Li3MoO4 (space group Pmmn) was studied in r2SCAN+U, where its electric field gradient V<sub>zz</sub> at Mo equals 5.97 ×10²¹ V/m², its EFG asymmetry parameter η at the Mo site equals 0.67, its Mo NQCC (absolute value) equals 3.18 MHz and its highest Mo NQR frequency equals 0.888 MHz.

Within r2SCAN+U, LuNpO3 (space group Pnma) is found to have an electric field gradient V<sub>zz</sub> at Lu of 5.54 ×10²¹ V/m², an EFG asymmetry parameter η at the Lu site of 0.13, a Lu NQCC (absolute value) of 467 MHz and a highest Lu NQR frequency of 100 MHz.

Within r2SCAN+rVV10, NiTa<sub>2</sub>TeSe<sub>4</sub> (space group Cmcm, No. 63) is found to have an electric field gradient V<sub>zz</sub> at Ni of -1.86 ×10²¹ V/m², an EFG asymmetry parameter η at the Ni site of 0.14, a Ni NQCC (absolute value) of 7.29 MHz, a highest Ni NQR frequency of 3.66 MHz, an electric field gradient V<sub>zz</sub> at Ta of -10.6 ×10²¹ V/m² and an EFG asymmetry parameter η at the Ta site of 0.58.

Rh<sub>5</sub>Ti<sub>4</sub>Mg (space group P4/mmm, No. 123) was studied in DFT (r2SCAN), where its electric field gradient V<sub>zz</sub> at Mg equals -0.09 ×10²¹ V/m², its EFG asymmetry parameter η at the Mg site equals 0.00, its Mg NQCC (absolute value) equals 0.447 MHz and its highest Mg NQR frequency equals 0.134 MHz.

InIr<sub>4</sub>Y (space group F-43m, No. 216) was studied in DFT (r2SCAN), where its electric field gradient V<sub>zz</sub> at Y equals 0.00 ×10²¹ V/m² and its electric field gradient V<sub>zz</sub> at In equals 0.00 ×10²¹ V/m².

Within r2SCAN+rVV10, C<sub>24</sub>H<sub>18</sub>CuN<sub>2</sub>O<sub>8</sub> (space group P-1, No. 2) is found to have an electric field gradient V<sub>zz</sub> at N of -5.82 ×10²¹ V/m², an EFG asymmetry parameter η at the N site of 0.14, a N NQCC (absolute value) of 2.88 MHz, a highest N NQR frequency of 2.25 MHz, an electric field gradient V<sub>zz</sub> at Cu of -8.90 ×10²¹ V/m² and an EFG asymmetry parameter η at the Cu site of 0.29.

Within DFT (r2SCAN), BaLa5In3 (space group P-62m) is found to have an electric field gradient V<sub>zz</sub> at Ba of 9.51 ×10²¹ V/m², an EFG asymmetry parameter η at the Ba site of 0.00, a Ba NQCC (absolute value) of 54.2 MHz and a highest Ba NQR frequency of 27.1 MHz.

Zr2AlSi (space group P21/m) was studied in DFT (r2SCAN), where its electric field gradient V<sub>zz</sub> at Al equals 1.26 ×10²¹ V/m², its EFG asymmetry parameter η at the Al site equals 0.62, its Al NQCC (absolute value) equals 4.45 MHz, its highest Al NQR frequency equals 1.25 MHz, its electric field gradient V<sub>zz</sub> at Si equals 0.58 ×10²¹ V/m² and its EFG asymmetry parameter η at the Si site equals 0.46.

Ga<sub>2</sub>Fe<sub>2</sub>LaC (space group P4/mmm, No. 123) was studied in DFT (r2SCAN), where its electric field gradient V<sub>zz</sub> at Ga equals 2.31 ×10²¹ V/m², its EFG asymmetry parameter η at the Ga site equals 0.00, its Ga NQCC (absolute value) equals 9.53 MHz, its highest Ga NQR frequency equals 4.77 MHz, its electric field gradient V<sub>zz</sub> at C equals 2.00 ×10²¹ V/m² and its EFG asymmetry parameter η at the C site equals 0.00.

NbCr<sub>3</sub>Ag<sub>2</sub>S<sub>8</sub> (space group P2/m, No. 10) was studied in DFT (r2SCAN), where its electric field gradient V<sub>zz</sub> at Nb equals 0.51 ×10²¹ V/m², its EFG asymmetry parameter η at the Nb site equals 0.05, its Nb NQCC (absolute value) equals 3.94 MHz and its highest Nb NQR frequency equals 0.656 MHz.

Fe<sub>2</sub>MnLa<sub>2</sub> (space group C2/m, No. 12) was studied in DFT (r2SCAN), where its electric field gradient V<sub>zz</sub> at La equals 11.6 ×10²¹ V/m², its EFG asymmetry parameter η at the La site equals 0.33, its La NQCC (absolute value) equals 58.0 MHz, its highest La NQR frequency equals 12.3 MHz, its electric field gradient V<sub>zz</sub> at Mn equals -8.93 ×10²¹ V/m² and its EFG asymmetry parameter η at the Mn site equals 0.62.

SrIr3Sn2 (space group P6/mmm) was studied in DFT (r2SCAN), where its electric field gradient V<sub>zz</sub> at Sr equals 1.04 ×10²¹ V/m², its EFG asymmetry parameter η at the Sr site equals 0.00, its Sr NQCC (absolute value) equals 7.67 MHz, its highest Sr NQR frequency equals 1.28 MHz, its electric field gradient V<sub>zz</sub> at Sn equals -15.4 ×10²¹ V/m² and its EFG asymmetry parameter η at the Sn site equals 0.00.

Al<sub>5</sub>Cu<sub>7</sub>Hf (space group Imm2, No. 44) was studied in DFT (r2SCAN), where its electric field gradient V<sub>zz</sub> at Hf equals 1.29 ×10²¹ V/m², its EFG asymmetry parameter η at the Hf site equals 0.78, its Hf NQCC (absolute value) equals 105 MHz and its highest Hf NQR frequency equals 21.1 MHz.

RhMgSr<sub>2</sub>O<sub>5</sub> (space group Cmc2<sub>1</sub>, No. 36) was studied in DFT (r2SCAN), where its electric field gradient V<sub>zz</sub> at Mg equals 2.31 ×10²¹ V/m², its EFG asymmetry parameter η at the Mg site equals 0.37, its Mg NQCC (absolute value) equals 11.1 MHz, its highest Mg NQR frequency equals 3.25 MHz, its electric field gradient V<sub>zz</sub> at Rh equals -8.22 ×10²¹ V/m² and its EFG asymmetry parameter η at the Rh site equals 0.78.

Within r2SCAN+rVV10, AgNbO<sub>7</sub>Se<sub>2</sub> (space group Cmcm, No. 63) is found to have an electric field gradient V<sub>zz</sub> at Ag of 12.9 ×10²¹ V/m², an EFG asymmetry parameter η at the Ag site of 0.17, an electric field gradient V<sub>zz</sub> at Nb of -12.1 ×10²¹ V/m², an EFG asymmetry parameter η at the Nb site of 0.02, a Nb NQCC (absolute value) of 93.9 MHz and a highest Nb NQR frequency of 15.6 MHz.

Within r2SCAN+rVV10, BaTlPSe<sub>4</sub> (space group P2<sub>1</sub>/m, No. 11) is found to have an electric field gradient V<sub>zz</sub> at P of 1.13 ×10²¹ V/m² and an EFG asymmetry parameter η at the P site of 0.49.

PbNaBrF<sub>2</sub> (space group P4mm, No. 99) was studied in DFT (r2SCAN), where its electric field gradient V<sub>zz</sub> at Na equals 0.55 ×10²¹ V/m², its EFG asymmetry parameter η at the Na site equals 0.00, its Na NQCC (absolute value) equals 1.40 MHz, its highest Na NQR frequency equals 0.698 MHz, its electric field gradient V<sub>zz</sub> at Pb equals 3.10 ×10²¹ V/m² and its EFG asymmetry parameter η at the Pb site equals 0.00.

Within r2SCAN+U, NpAc<sub>2</sub>O<sub>6</sub> (space group Pnnm, No. 58) is found to have an electric field gradient V<sub>zz</sub> at Ac of 25.2 ×10²¹ V/m² and an EFG asymmetry parameter η at the Ac site of 0.73.

Within r2SCAN+U, Ta<sub>2</sub>MnO<sub>6</sub> (space group P-31m, No. 162) is found to have an electric field gradient V<sub>zz</sub> at Mn of 0.64 ×10²¹ V/m², an EFG asymmetry parameter η at the Mn site of 0.00, a Mn NQCC (absolute value) of 5.08 MHz, a highest Mn NQR frequency of 1.52 MHz, an electric field gradient V<sub>zz</sub> at Ta of 13.5 ×10²¹ V/m² and an EFG asymmetry parameter η at the Ta site of 0.00.

Cs2TlGe2I7 (space group C2/m) was studied in r2SCAN+rVV10, where its electric field gradient V<sub>zz</sub> at Ge equals 1.14 ×10²¹ V/m², its EFG asymmetry parameter η at the Ge site equals 0.39, its Ge NQCC (absolute value) equals 5.39 MHz and its highest Ge NQR frequency equals 0.888 MHz.

Ni<sub>2</sub>Mg<sub>2</sub>Y (space group I4/mmm, No. 139) was studied in DFT (r2SCAN), where its electric field gradient V<sub>zz</sub> at Ni equals -0.32 ×10²¹ V/m², its EFG asymmetry parameter η at the Ni site equals 0.00, its Ni NQCC (absolute value) equals 1.24 MHz and its highest Ni NQR frequency equals 0.620 MHz.

Within DFT (r2SCAN), NiBaP (space group P2<sub>1</sub>/c, No. 14) is found to have an electric field gradient V<sub>zz</sub> at Ba of -4.51 ×10²¹ V/m², an EFG asymmetry parameter η at the Ba site of 0.69, a Ba NQCC (absolute value) of 25.7 MHz, a highest Ba NQR frequency of 13.8 MHz, an electric field gradient V<sub>zz</sub> at Ni of -3.47 ×10²¹ V/m² and an EFG asymmetry parameter η at the Ni site of 0.27.

Ga<sub>2</sub>CuIrLa (space group P4/nmm, No. 129) was studied in DFT (r2SCAN), where its electric field gradient V<sub>zz</sub> at La equals -4.29 ×10²¹ V/m², its EFG asymmetry parameter η at the La site equals 0.00, its La NQCC (absolute value) equals 21.4 MHz, its highest La NQR frequency equals 4.58 MHz, its electric field gradient V<sub>zz</sub> at Cu equals -0.79 ×10²¹ V/m² and its EFG asymmetry parameter η at the Cu site equals 0.00.

DyK<sub>3</sub>Si<sub>2</sub>O<sub>7</sub> (space group P6<sub>3</sub>/mcm, No. 193) was studied in DFT (r2SCAN), where its electric field gradient V<sub>zz</sub> at Si equals 2.65 ×10²¹ V/m² and its EFG asymmetry parameter η at the Si site equals 0.17.

YCeP<sub>2</sub> (space group R-3m, No. 166) was studied in DFT (r2SCAN), where its electric field gradient V<sub>zz</sub> at Y equals -0.40 ×10²¹ V/m², its EFG asymmetry parameter η at the Y site equals 0.00, its electric field gradient V<sub>zz</sub> at P equals 0.06 ×10²¹ V/m² and its EFG asymmetry parameter η at the P site equals 0.00.

Within DFT (r2SCAN), ScNi9Zn2 (space group P4/mmm) is found to have an electric field gradient V<sub>zz</sub> at Sc of 0.09 ×10²¹ V/m², an EFG asymmetry parameter η at the Sc site of 0.00, a Sc NQCC (absolute value) of 0.466 MHz, a highest Sc NQR frequency of 0.100 MHz, an electric field gradient V<sub>zz</sub> at Zn of 0.05 ×10²¹ V/m² and an EFG asymmetry parameter η at the Zn site of 0.00.

Ca2Pd6ZnB (space group R-3m) was studied in DFT (r2SCAN), where its electric field gradient V<sub>zz</sub> at B equals -0.34 ×10²¹ V/m², its EFG asymmetry parameter η at the B site equals 0.00, its B NQCC (absolute value) equals 0.333 MHz and its highest B NQR frequency equals 0.166 MHz.

GdCI (space group C2/m, No. 12) was studied in r2SCAN+rVV10, where its electric field gradient V<sub>zz</sub> at I equals 6.93 ×10²¹ V/m², its EFG asymmetry parameter η at the I site equals 0.24, its I NQCC (absolute value) equals 115 MHz and its highest I NQR frequency equals 34.2 MHz.

Within DFT (r2SCAN), ZnCaOS (space group P6<sub>3</sub>mc, No. 186) is found to have an electric field gradient V<sub>zz</sub> at S of -3.10 ×10²¹ V/m², an EFG asymmetry parameter η at the S site of 0.00, a S NQCC (absolute value) of 5.20 MHz and a highest S NQR frequency of 2.60 MHz.

rhombohedral SrY(BO3)2 (space group No. 148) was studied in DFT (r2SCAN), where its electric field gradient V<sub>zz</sub> at B equals 2.71 ×10²¹ V/m², its EFG asymmetry parameter η at the B site equals 0.00, its B NQCC (absolute value) equals 2.66 MHz, its highest B NQR frequency equals 1.33 MHz, its electric field gradient V<sub>zz</sub> at O equals 2.72 ×10²¹ V/m² and its EFG asymmetry parameter η at the O site equals 0.79.

Within DFT (r2SCAN), Sr2IrNbO6 (space group Fm-3m) is found to have an electric field gradient V<sub>zz</sub> at Sr of 0.00 ×10²¹ V/m², an electric field gradient V<sub>zz</sub> at Ir of 0.00 ×10²¹ V/m², an electric field gradient V<sub>zz</sub> at Nb of 0.00 ×10²¹ V/m², an electric field gradient V<sub>zz</sub> at O of 7.10 ×10²¹ V/m², an EFG asymmetry parameter η at the O site of 0.00 and an O NQCC (absolute value) of 4.40 MHz.

AmCl3 (space group P63/m) was studied in DFT (r2SCAN), where its electric field gradient V<sub>zz</sub> at Cl equals -5.21 ×10²¹ V/m², its EFG asymmetry parameter η at the Cl site equals 0.73, its Cl NQCC (absolute value) equals 10.3 MHz and its highest Cl NQR frequency equals 5.58 MHz.